{"compound": "Ni3Th3Sb4", "space_group": "I-43d, #220", "method": "DFT-r2SCAN", "ρ_calc [g/cm^3]": 10.13, "decomposition energy (negative if stable) [meV per atom]": -182, "E_coh [eV per atom]": 5.17}
{"compound": "MgCdB", "space_group": "P-3m1", "method": "DFT-r2SCAN", "ρ_calc [g/cm^3]": 5.35, "decomposition energy (negative if stable) [meV per atom]": 28, "E_coh [eV per atom]": 3.09, "Fermi-level density of states [per eV per atom]": 0.25}
{"compound": "Cu4Os2Ba2P5", "space_group": "I4/mmm, #139", "method": "DFT-PBEsol", "ρ_calc [g/cm^3]": 7.65, "decomposition energy (negative if stable) [meV per atom]": 51, "Fermi-level density of states [per eV per atom]": 0.50}
{"compound": "Nb2Cd2O7", "space_group": "Fd-3m, #227", "expt.": "density = 6.28 g/cm³ (cubic, 298 K)", "method": "DFT-r2SCAN", "ρ_calc [g/cm^3]": 6.19, "decomposition energy (negative if stable) [meV per atom]": 12, "E_coh [eV per atom]": 5.50}
{"compound": "AlO2H", "space_group": "P2_1/m, #11", "expt.": "AlO2H (diaspore, Pnma): density = 3.44 g/cm³ (single crystal)", "method": "r²SCAN+rVV10", "ρ_calc [g/cm^3]": 3.21, "decomposition energy (negative if stable) [meV per atom]": 32, "E_coh [eV per atom]": 5.46}
{"compound": "zinc-blende BP", "space_group": "F-43m, #216", "expt.": "density = 2.97 g/cm³ (cubic, theoretical density), cohesive energy = 5.04 eV per atom (heats of formation)", "method": "DFT-r2SCAN", "ρ_calc [g/cm^3]": 2.98, "decomposition energy (negative if stable) [meV per atom]": -292, "E_coh [eV per atom]": 5.26}
{"compound": "Fe5Si2B", "space_group": "I4/mcm, #140", "method": "DFT-r2SCAN", "ρ_calc [g/cm^3]": 6.85, "decomposition energy (negative if stable) [meV per atom]": 45, "E_coh [eV per atom]": 5.08, "Fermi-level density of states [per eV per atom]": 0.71}
{"compound": "Al3Au4", "space_group": "I4/mmm, #139", "method": "DFT-r2SCAN", "ρ_calc [g/cm^3]": 12.56, "decomposition energy (negative if stable) [meV per atom]": 95, "E_coh [eV per atom]": 3.78, "Fermi-level density of states [per eV per atom]": 0.26}
{"compound": "Bi2TiO5", "space_group": "Cm", "method": "DFT-r2SCAN", "ρ_calc [g/cm^3]": 7.33, "decomposition energy (negative if stable) [meV per atom]": 26, "E_coh [eV per atom]": 4.97}
{"compound": "TcCs2O3F3", "space_group": "P6_3mc, #186", "method": "DFT-r2SCAN", "ρ_calc [g/cm^3]": 4.37, "decomposition energy (negative if stable) [meV per atom]": -39, "E_coh [eV per atom]": 4.41}
{"compound": "PtY16Si11", "space_group": "P-4, #81", "method": "DFT-r2SCAN", "ρ_calc [g/cm^3]": 4.71, "decomposition energy (negative if stable) [meV per atom]": 32, "E_coh [eV per atom]": 5.23, "Fermi-level density of states [per eV per atom]": 0.33}
{"compound": "SnCdP8O22", "space_group": "P-1, #2", "method": "DFT-r2SCAN", "ρ_calc [g/cm^3]": 3.11, "decomposition energy (negative if stable) [meV per atom]": 15, "E_coh [eV per atom]": 5.05}
{"compound": "AgMg3GaTe5", "space_group": "P21", "method": "r²SCAN+rVV10", "ρ_calc [g/cm^3]": 4.59, "decomposition energy (negative if stable) [meV per atom]": 20, "E_coh [eV per atom]": 3.14}
{"compound": "Sn3TlHf21GeC14Sb10", "space_group": "R3, #146", "method": "DFT-r2SCAN", "ρ_calc [g/cm^3]": 9.16, "E_coh [eV per atom]": 6.40, "Fermi-level density of states [per eV per atom]": 0.199}
{"compound": "MgCdZnAs2", "space_group": "P3m1", "method": "DFT-r2SCAN", "ρ_calc [g/cm^3]": 5.55, "decomposition energy (negative if stable) [meV per atom]": 53, "E_coh [eV per atom]": 2.36}
{"compound": "beta-V2O5", "expt.": "V2O5 (Pmmn): density = 3.4 g/cm³ (given as relative density)", "method": "r²SCAN+U+rVV10", "ρ_calc [g/cm^3]": 3.88, "decomposition energy (negative if stable) [meV per atom]": 26}